Task: estimate the GGA-PBEsol result for the (11-20) surface of HgSbP (space group P3m1) (5.8 Å film).
Answer: conduction band minimum below the vacuum level 3.91 eV

Q: What does PBEsol+SOC give for a Mn-on-Ta substitution (MnTa) (site 2 of 2) in Ta4SrO11 (space group P6322, no. 182) (substituted fraction x = 1/8)?
A: The net spin magnetization integrated over the cell is 2.007 μ_B, the maximum local spin moment is 1.854 μ_B and the maximum on-site orbital magnetic moment (absolute value) is 0.025 μ_B.

Task: estimate the r2SCAN meta-GGA result for a Sr-on-Ca substitution (SrCa) in BiPd3Ca2 (space group R-3m, no. 166) (doped with 25% strontium).
Answer: cell length a 5.730 Å, length of lattice vector c 13.66 Å, average distance from the impurity site to the 16 nearest atoms 3.393 Å and volume change per atom 2.179 %

Q: What does MVS give for the (010) surface plane of MoTaN (space group Cm, no. 8) (5.9 Å thick layer) (remark: doubtful: the cells may differ in a second way, such as a distortion that only some of them made, so their differences needn't come from the stated change)?
A: The mean density of states in a window of roughly ±0.2 eV centred on EF is 0.530 states/eV per atom.

Task: estimate the N12 result for a neutral S vacancy (VS) (next to 1 Mo and 2 Ta) in MoTaS2Se2 (space group Pmc21, no. 26) (24-atom supercell, elemental reference states) (remark: doubtful: it includes the strain energy of another functional's geometry).
Answer: energy of formation 3.20 eV

Q: What does vdW-DF2 give for a Zn-on-Ga substitution (ZnGa) (site 1 of 2) in AlGa2As3 (space group C2221, no. 20) (substituted fraction x = 1/8) (remark: doubtful: it includes the strain energy of another functional's geometry)?
A: The energy of substitution is 0.57 eV.

Task: estimate the AM05 result for a Ge-on-In substitution (GeIn) (site 4 of 4) in BiSnAu3In4 (space group P3m1, no. 156) (substituted fraction x = 1/16).
Answer: mean density of states in a window of roughly ±0.4 eV centred on EF 0.365 states/eV per atom

Q: What does r2SCAN meta-GGA give for a neutral O interstitial in Ba3FeSn2O9 (space group P-3m1) (30-atom cell) (remark: doubtful: the cells may differ in a second way, such as a distortion that only some of them made, so their differences needn't come from the stated change)?
A: The mean density of states in a window of roughly ±0.4 eV centred on EF is 0.046 states/eV per atom, the DOS spin polarization near EF is 69.40 % and the maximum local spin moment is 3.284 μ_B.